Simulation summary

Crystal	Symmetry	System	Theory	Remark	Result
α-cristobalite SiO2(101) with 4.9 single silanols per nm²	-	reaction O-Hf(NEtMe)3* + H → O-Hf(NEtMe)2* + HNEtMe (ligand's removal by a hydrogen atom; following O-H* + Hf(NEtMe)4 → O-Hf(NEtMe)3* + HNEtMe; the grafted Hf is bonded to one O and one OH of the surface), 1.63 nm² cell	r2SCAN+rVV10	-	ZPE(separated products) − ZPE(separated reactants) 0.29 eV
intact Si–Si bond close to the Si₄O₅N₂/Si(001) interface	-	1.0 Å into the Si from interface 1	r²SCAN	one site in one model; shallow levels aren't counted	charge state stable for all Fermi levels in the Si band gap 0.00 e
a-Si₂N₂O surface with 1.7 NH₂ nm⁻², 3.4 OH nm⁻² and 3.4 NH nm⁻²	-	reaction Ru(tmm)(CO)3 → RuC7H6O3* (in which the surface's Si-N bond parts; Ru(tmm)(CO)3 = tricarbonyl(trimethylenemethane)ruthenium), 1.18 nm² cell, gas at 10 Pa	transition-state theory on r2SCAN+rVV10	this method missed its lab check on sticking probabilities; its edge-sharing tetrahedra may be unusually reactive; one patch of a glass that a learned potential made; the slab has a lower form; with estimated vibrations	log10 of the prefactor of the reaction from the adsorbed state in s⁻¹ at 250 °C 12.5; common logarithm of the forward reaction rate coefficient (per second, from the adsorbed state) at 250 °C -8.1
Si₀.₅Ge₀.₅(100)-(2×1), initially with one H on each dimer atom, in which 0.8 H per nm² have been swapped for Br	-	1.23 nm² cell	r2SCAN+rVV10	one random arrangement of the alloy	Q_Bader (mean) of added Br bound to 1 Si -0.70 e; average Br–Si distance for added Br with 1 bonded Si neighbours 2.253 Å
gas-phase reaction Ga(OEt)3 + NH3 → Ga(NH2)(OEt)2 + EtOH	-	-	transition-state theory on CCSD(T)//PBE0-D3(BJ)	not checked against measurements; the saddle lies below the separated products; the reactants first form a complex; the barrier from the reactants' complex may be much higher	log10(k′/s⁻¹), with k′ the pseudo-first-order rate constant at 100 Pa co-reactant and 200 °C 4.6; log10(k′/s⁻¹), with k′ the pseudo-first-order rate constant at 100 Pa co-reactant and 300 °C 4.2; log10(k′/s⁻¹), with k′ the pseudo-first-order rate constant at 100 Pa co-reactant and 400 °C 4.0
freestanding ZrO₂ membrane with (1̄01) faces and 8 cation layers, derived from the monoclinic P21/c polymorph	-	with 5 H2O taken up on each face per 35 Å² cell	LDA on r2SCAN+rVV10 geometries	not checked against measurements; some molecules are loosely bound and turn easily; sensitive to the arrangement of H	size of the vacuum-level shift from one face to the other 0.00 eV
wurtzite AlN	P63mc	Ge on N's site, charge 0, spin 1/2, about C1 symmetry, nucleus: Al with 3 N at 1.85 to 1.88 Å and 1 Ge at 2.28 Å, 2.28 Å from the atom with the most spin	DD-PBE0 on HSE06 geometries	-	²⁷Al quadrupolar coupling constant 7.22 MHz; N↑ − N↓ in the atom's Voronoi cell 0.123 electrons
bare (101̄0) surface of β-Si₃N₄	-	etch step CHF3(g) → CHF2 (on 1 N) + F (on 1 Si), with the surface's N-Si parted (CHF3 breaking its C-F bond), 1.32 nm² cell	r2SCAN+rVV10	not checked against measurements; no saddle was found; the barrier from the intact adsorbed state is unknown	forward barrier from the starting geometry of the path 0.00 eV
Al vacancy on Al-terminated θ-CuAl2(110)	-	top atoms shifted to the lowest form found in the cut's own cell	PBEsol	not checked against measurements	E_f^eff at 300 °C (relative to stoichiometric bulk) 0.52 eV
the gas-phase dissociative electron attachment e⁻ + Cu(hfac)(vtms) → Cu(hfac)⁻ + SiMe3(vinyl)	-	hfac: hexafluoroacetylacetonato, vtms: vinyltrimethylsilane	ωB97M-V//ωB97X-D3(BJ)	not checked against measurements	minimum energy thermochemically required for the reaction at 0 K 0.26 eV
SrNi3Ge2	P63/mmc	-	PBEsol	not checked against measurements	electron-phonon coupling strength λ 0.282; electron–phonon transport coupling parameter λ_tr for current along a 0.291; c-axis transport electron–phonon coupling constant 0.304; ω_log 12.2 meV
bare cubic TaN(100), distorted	-	C atom (bonded to 3 H and C; one of 2 alike) of intact adsorbed acetylacetone (enol), coverage 0.65 per nm²	RPBE ΔSCF on r2SCAN+rVV10 geometries	its lab check passed, but had no case like this; the thin slab distorts; the surface is metastable, as it has a lower form; the slab is probably too thin, so it may be 0.4 eV off; at best metastable, as a reacted form is lower	binding energy E_b of the carbon 1s level with respect to the Fermi energy after calibration to one experimental line 285.31 eV
unsupported 8-cation-layer (101) slab cleaved from ferroelectric o-HfO₂ (Pca21)	-	polar axis c, with 1 × (O²⁻ added on the positive face and O²⁻ taken off on the negative face) per 36 Å² cell	r2SCAN+rVV10	not checked against measurements; the k-mesh can miss a band edge	ionisation potential at the positive polar surface 6.51 eV; ionization potential of the negatively polarized surface 5.19 eV; electron affinity E_vac − E_C on the side with positive bound polarization charge 2.87 eV; electron affinity (negative polarization face) 1.56 eV; calculated energy gap (counting any surface states) 3.63 eV
gaseous Mo(allyl)⁺	-	quintet, cation of: (allyl)molybdenum	ωB97X-D3(BJ)	-	Mo partial atomic charge (Hirshfeld) 0.82 e; q_Hirshfeld(allyl) 0.18 e; Hirshfeld atomic spin population of molybdenum 3.80; Hirshfeld spin population on the allyl ligand 0.20
gaseous SiO(OH)2⁺	-	doublet, cation of: dihydroxooxosilicon	ωB97X-D3(BJ)	-	min. Si-O distance (centre to ligand) 1.559 Å; longest centre–ligand distance r_max(Si–O) 1.624 Å; min ∠O-Si-O 115 °; largest ∠O–Si–O 124 °
Na₂Si₂O₅ (amorphous)	-	reaction Na-O + H2O → Na-OH + H-O of one molecule with one Na-O bond, at one 2.48 Å bond picked for a low transition state, with the attacked Na bonded to 4 O, and the leaving O to 1 Si and 3 Na at angles of 96°, 120° and 121° to the bond	transition-state theory on r2SCAN+rVV10	not checked against measurements; a learned potential made the glass; other bonds change too; may be several orders of magnitude too high; the search is unsure in glasses with a metal; leaves out any barrier to the bond's final parting; no tunnelling or back reaction	decadic logarithm of the rate coefficient in s⁻¹ for a molecule in the site neighbouring the bond at 25 °C 4.0
W adatom on W(1 ML)/Mo(110), pseudomorphic	-	-	r2SCAN+rVV10	the added element's arrangement is assumed	nearest W neighbor distance at the minimum-energy binding site 2.45 Å; height above the topmost atom of the clean surface at the most stable adsorption site 1.83 Å; Bader charge at the most stable site -0.20 e; size of the adatom's Hirshfeld spin moment at its lowest-energy binding site 0.00 μB
Ru(0001)-(2×2)-O (0.25 ML, hcp sites)	-	reaction MoO2Cl2 → MoO2Cl* + Cl*, 1.01 nm² cell, gas at 10 Pa	transition-state theory on rev-vdW-DF2//r2SCAN+rVV10	this method missed its lab check on sticking probabilities; an upper limit; no saddle was found	decadic logarithm of the reaction probability per incident molecule at 250 °C 0.0
gas-phase dissociative ionization e⁻ + HfCpMe2 → HfMe2 + Cp⁺ + 2 e⁻	-	-	ωB97M-V//ωB97X-D3(BJ)	not checked against measurements; the spin-orbit correction may lower a closed shell slightly too much	minimum energy thermochemically required for the reaction at 0 K 12.75 eV
monolayer MoS2, after replacing 8.6 S per nm² by O	-	reaction S(surface) + 1/2 O2(g) → O(surface) + 1/2 S2(g), 1.40 nm² cell	rev-vdW-DF2//r2SCAN+rVV10	not checked against measurements	average reaction energy from zero to this coverage -0.36 eV
4H-polytype SiC(112̄0) otherwise covered by H	-	reaction NH2* → NH* + H* (decomposition of an adsorbed fragment; the group's H moves to a surface C atom that is bonded to its site) at two bonded surface atoms (Si-NH2 and bare C), 1.07 nm² cell	RPBE//r2SCAN+rVV10	r2SCAN+rVV10 missed its lab check on barriers	activation energy 2.09 eV; reverse reaction barrier 1.69 eV
diamond cubic Si	Fd-3m	In on Si's site next to interstitial Fe, charge +1, spin 2, about Cs symmetry, nucleus: Si with 4 Si at 2.34 to 2.40 Å and 1 Fe at 2.84 Å, 2.84 Å from the atom with the most spin, mean of 2 alike	r2SCAN on HSE06 geometries	the isotropic part lacks core polarization	²⁹Si isotropic hyperfine coupling constant -4.30 MHz; axial component b of the ²⁹Si hyperfine tensor (A∥ = a + 2b) -0.42 MHz
iridium (Ir)	Fm3̄m, No. 225	under a constant hydrostatic pressure of 8 GPa, in tension along [100], other stresses relaxed, stress and strain counted from the hydrostatic state	r²SCAN	-	separation of the neighboring iridium atoms pulled apart most under tensile loading to 0% strain 2.700 Å; separation of the neighboring iridium atoms pulled apart most under tensile loading to 1% strain 2.709 Å; separation of the neighboring iridium atoms pulled apart most under tensile loading to 2.5% strain 2.725 Å; separation of the neighboring iridium atoms pulled apart most under tensile loading to 5% strain 2.751 Å; separation of the neighboring iridium atoms pulled apart most under tensile loading to 7.5% strain 2.779 Å; separation of the neighboring iridium atoms pulled apart most under tensile loading to 10% strain 2.808 Å
hydrolytic cleavage of the silicon–oxygen bond of the SiO₂ model compound Si(OH)₃-OSi(OH)₃ by H₃O⁺ in aqueous acid	-	no further explicit waters, etchant at 1 mol/L, associative path	ωB97M-V/SMD//B3LYP-D4	this method missed its lab check; with so few waters the separated reactants lie too high, so the etchant seems too reactive	maximum Gibbs energy rise from the reactants or any minimum to a later transition state at 25 °C 87.8 kJ/mol; log10(k_Eyring/s⁻¹) per bond at 25 °C with 1 mol/L etchant -2.6; log_10 of the per-bond second-order Eyring rate constant (M⁻¹ s⁻¹) at 25 °C in the dilute limit 0.1